low quartz (silicon dioxide), H-O pair (Hᵢ–Oᵢ), charge -1, C1 symmetry, atom: the defect's H, with 1 O as neighbours by r2SCAN -> distance H···O (to the nearest acceptor that the O-H faces) 2.13 Å, distance O···O (to the nearest acceptor that the O-H faces) 2.72 Å, angle O-H···O (to the nearest acceptor that the O-H faces) 118 degrees
monoclinic hafnium dioxide, H-N pair (Hᵢ–Nᵢ), q = 0, point group C1 by RPBE at r2SCAN's lattice -> distance H···O (to the nearest acceptor that the defect's H faces) 1.837 Å, bond length N-H (at the defect) 1.022 Å
alpha-Al2O3 (space group R-3c), N on O's site next to interstitial H, charge 0, C1 symmetry by RPBE at r2SCAN's lattice -> distance H···O (to the nearest acceptor that the defect's H faces) 1.859 Å, bond length N-H (at the defect) 1.028 Å
anatase titania (space group I4₁/amd, No. 141), H-H pair (Hᵢ–Hᵢ), charge +2, C2h symmetry, atom: the other of the defect's two H, with 1 O as neighbours by r2SCAN -> distance H···O (to the nearest acceptor that the O-H faces) 2.14 Å, distance O···O (to the nearest acceptor that the O-H faces) 2.61 Å, angle O-H···O (to the nearest acceptor that the O-H faces) 108 degrees
cubic indium sesquioxide, Ga-H pair (Ga_In–Hᵢ), charge +1, C1 symmetry, atom: the defect's H, with 1 O as neighbours by r2SCAN -> distance H···O (to the nearest acceptor that the O-H faces) 1.78 Å, distance O···O (to the nearest acceptor that the O-H faces) 2.57 Å, angle O-H···O (to the nearest acceptor that the O-H faces) 135 degrees
ordered Hf₀.₅Zr₀.₅O₂ (space group Pc, No. 7), Y-H pair (Y_Zr–Hᵢ), polar orthorhombic phase, Hf and Zr in alternate (001) planes, charge 0, C1 symmetry, atom: the defect's H, with 1 O, 1 Y and 1 Hf as neighbours by r2SCAN -> distance H···O (to the nearest acceptor that the O-H faces) 2.06 Å, distance O···O (to the nearest acceptor that the O-H faces) 2.85 Å, angle O-H···O (to the nearest acceptor that the O-H faces) 136 degrees
baddeleyite (zirconium oxide), Al-H pair (Al_Zr–Hᵢ), charge 0, C1 symmetry, atom: the defect's H, with 1 O as neighbours by r2SCAN -> distance H···O (to the nearest acceptor that the O-H faces) 2.1 Å, distance O···O (to the nearest acceptor that the O-H faces) 2.62 Å, angle O-H···O (to the nearest acceptor that the O-H faces) 112 degrees
beta-gallia (space group C2/m, No. 12), N-H pair (N_O–Hᵢ), defect charge 0, O site with coordination number 3, local symmetry Cs by r2SCAN -> distance H···O (to the nearest acceptor that the defect's H faces) 1.686 Å, bond length N-H (at the defect) 1.028 Å, net spin moment 0 μB